Computed values

Formula	Symmetry	Method	Result	experiment
BaSnO2S	P4/mmm	CHGNet 0.3.0 (machine-learned potential)	elastic constant C44 16.02 GPa; Poisson's ratio (Hill average) 0.342; longitudinal speed of sound in a polycrystal 5.178 km/s; transverse speed of sound in a polycrystal 2.536 km/s; elastic Debye temperature 320.3 K	-
In	I4/mmm	PBE	elastic constant C44 9.42 GPa	C44 = 6.51 GPa (tetragonal, single crystal)
Zn4InScO7	P6_3/mmc	SevenNet-l3i5 (machine-learned potential)	elastic constant C44 42.22 GPa; Poisson's ratio (Hill average) 0.345; longitudinal speed of sound in a polycrystal 6.116 km/s; transverse speed of sound in a polycrystal 2.976 km/s; elastic Debye temperature 424.8 K	-
Ti2AlN3	P63mc	MACE-MPA-0 (machine-learned potential)	elastic constant C44 65.83 GPa	-